First-principles data

Crystal; Space group; Case; Theory; Remark; Result; measured
Pm-3n V3Sb(110) on P6/mmm NbAu2(10-11); -; -; r²SCAN+rVV10; -; "work of separation (WoS) 4.44 J/m2; shortest film–substrate distance 2.41 angstrom; junction contact potential -0.980 eV"; -
Ge/ZnTe0.0625Se0.9375 heterostructure, (110) orientation, at the in-plane lattice constant of Ge; -; -; HSE06 + spin-orbit coupling; -; "valence band step from ZnTe0.0625Se0.9375 to Ge 1.39 eV; calculated band gap Eg of Ge 0.716 eV; calculated band gap Eg of ZnTe0.0625Se0.9375 2.19 eV"; -
Pm-3n Nb3Pt(110) on Pm-3m KZnF3(110); -; -; r²SCAN+rVV10 with HSE06 band edges; this method failed a lab check: a barrier's change between two metals on one substrate; "n-type Schottky barrier height 2.09 eV; p-type Schottky barrier height 4.28 eV"; -
SrGa2As2O7; Pnma, No. 62; -; r2SCAN; -; bulk modulus K 52 GPa; -
fcc Rh(111) deposited on orthorhombic LaOS(110); -; -; r²SCAN+rVV10 with HSE06 band edges; this method failed a lab check: a barrier's change between two metals on one substrate; "n-type Schottky barrier height 2.51 eV; p-type Schottky barrier height 0.00593 eV"; -
rhombohedral Pt2Te3(0001) grown on cubic BaMoO3(100); -; -; r²SCAN+rVV10; -; "work of separation (WoS) 0.890 J/m2; shortest film–substrate distance 3.38 angstrom; junction contact potential 3.04 eV"; -
Pt3Ir on top of amorphous ZrO2; -; -; r2SCAN; "a learned potential made the glass; this method failed a lab check: effective work function on HfO₂"; WF_eff 5.05 eV; -
cubic Na2Se(110) grown on tetragonal CuInS2(110); -; -; r²SCAN+rVV10; -; "work of separation (WoS) 0.583 J/m2; shortest film–substrate distance 2.47 angstrom; interface dipole (ID) -1.31 eV"; -
cubic Rb3AuO(110) grown on monoclinic BiO2(100); -; -; r²SCAN+rVV10; -; "work of separation (WoS) 1.39 J/m2; shortest film–substrate distance 2.03 angstrom; interface dipole (ID) -2.62 eV"; -
cubic MgAu(100) deposited on X1-La2SiO5(010); -; -; r²SCAN+rVV10 with HSE06 band edges; this method failed a lab check: a barrier's change between two metals on one substrate; "n-type Schottky barrier height 1.37 eV; p-type Schottky barrier height 4.87 eV"; -
cubic ZnS(100) deposited on stannite Ag2ZnSnS4(001); -; -; r²SCAN+rVV10 with HSE06 band edges; -; "valence band step from Ag2ZnSnS4 to ZnS 0.382 eV; conduction band step from Ag2ZnSnS4 to ZnS 2.46 eV"; -
hexagonal HfB2(10-11) grown on tetragonal Cu2ZnSiTe4(103); -; -; r²SCAN+rVV10; -; "shortest film–substrate distance 1.96 angstrom; interface dipole (ID) -0.229 eV"; -
hexagonal La(0001) grown on orthorhombic TiSi(001); -; -; r²SCAN+rVV10; -; "work of separation (WoS) 2.85 J/m2; shortest film–substrate distance 3.01 angstrom; junction contact potential -0.581 eV"; -
tetragonal Ni3P(110) deposited on tetragonal BaHI(001); -; -; r²SCAN+rVV10 with HSE06 band edges; this method failed a lab check: a barrier's change between two metals on one substrate; "n-type Schottky barrier height 1.60 eV; p-type Schottky barrier height 1.89 eV"; -
Zr2Si deposited on SiGe(110); -; -; r2SCAN; -; interfacial energy 0.758 J/m2; -
thorium digermanide; Cmcm, No. 63; -; r2SCAN; -; "density 8.86 g/cm3; energy above the lowest-energy combination of other phases 22 meV atom⁻¹; E_coh per atom 5.21 eV/atom; electronic density of states at the Fermi level N(EF) 0.33 per eV per atom"; density = 8.64 g/cm³ (ZrSi2 type, pycnometry)
orthorhombic CaTi2O4(021) grown on tetragonal Ba2SnO4(001), coincidence cell 2; -; -; r²SCAN+rVV10; this method failed a lab check: work of separation; work of separation (WoS) 1.71 J/m2; -
MAX-phase Ti2AlN(0001) grown on rhombohedral ZnGeO3(0001); -; -; r²SCAN+rVV10; this method failed a lab check: work of separation; work of separation (WoS) 2.24 J/m2; -
MgI2 on Mo0.5W0.5Te2; -; -; HSE06 with r²SCAN's spin-orbit shift; -; "calculated band gap Eg of Mo0.5W0.5Te2 1.29 eV; calculated band gap Eg of MgI2 4.25 eV"; -
tetragonal CuInSe2(110) grown on tetragonal BaTiO3(110); -; -; r²SCAN+rVV10; -; "work of separation (WoS) 0.992 J/m2; shortest film–substrate distance 1.98 angstrom; interface dipole (ID) 1.34 eV"; -
KHf2(PO4)3; R-3c, No. 167; start: HSE06; G₀W₀@HSE06; -; "smallest direct quasiparticle gap from G0W0 on top of HSE06 8.96 eV; difference between the lowest direct and fundamental band gaps (E_dir − Eg) from G₀W₀ on top of HSE06 0.01 eV"; -
hexagonal Ti2GaC(0001) deposited on c-BN(100), coincidence cell 2; -; -; r²SCAN+rVV10 with HSE06 band edges; this method failed a lab check: a barrier's change between two metals on one substrate; "n-type Schottky barrier height 2.42 eV; p-type Schottky barrier height 3.37 eV"; -
orthorhombic La3TaO7(100) grown on rhombohedral NaInSe2(01-12); -; -; r²SCAN+rVV10; -; "work of separation (WoS) 0.348 J/m2; shortest film–substrate distance 3.45 angstrom; interface dipole (ID) -1.68 eV"; -
tetragonal MoSi2(110) grown on scheelite-type SrZnF4(001), coincidence cell 2; -; -; r²SCAN+rVV10; -; "shortest film–substrate distance 1.89 angstrom; interface dipole (ID) 0.421 eV"; -
trigonal MgBr2(0001) deposited on orthorhombic InGaN2(010) [wurtzite (10-10)]; -; -; r²SCAN+rVV10 with HSE06 band edges; -; "valence band step from InGaN2 to MgBr2 -2.44 eV; conduction band step from InGaN2 to MgBr2 1.43 eV"; -
monoclinic MgGeO3(11-1) deposited on monoclinic PbTi3O7(001); -; -; r²SCAN+rVV10 with HSE06 band edges; -; "valence band step from PbTi3O7 to MgGeO3 -1.17 eV; conduction band step from PbTi3O7 to MgGeO3 0.133 eV"; -
rhombohedral PdCoO2(0001) grown on wurtzite-derived Zn2PN3(100); -; -; r²SCAN+rVV10; this method failed a lab check: work of separation; work of separation (WoS) 2.74 J/m2; -
tetragonal Ni2B(110) grown on monoclinic LuNbO4(010); -; -; r²SCAN+rVV10; this method failed a lab check: work of separation; work of separation (WoS) 1.34 J/m2; -
hexagonal TaB2(10-11) grown on MAX-phase Ti2AlN(0001); -; -; r²SCAN+rVV10; -; "work of separation (WoS) 5.02 J/m2; shortest film–substrate distance 2.26 angstrom; junction contact potential -0.375 eV"; -
F-43m InP(110) on Fddd Ag2SO4(011); -; -; r²SCAN+rVV10 with HSE06 band edges; -; "valence band step from Ag2SO4 to InP 1.55 eV; conduction band step from Ag2SO4 to InP -0.226 eV"; -
fcc Al(111) grown on orthorhombic Gd3NbO7(010); -; -; r²SCAN+rVV10; -; "shortest film–substrate distance 1.87 angstrom; interface dipole (ID) 0.632 eV"; -
1L-Sb2Te3 supported on Al(111); -; -; r²SCAN+rVV10 with HSE06 band edges; this method failed a lab check: a barrier's change between two contacts, against spectra; "n-type Schottky barrier height -0.287 eV; p-type Schottky barrier height 1.02 eV"; -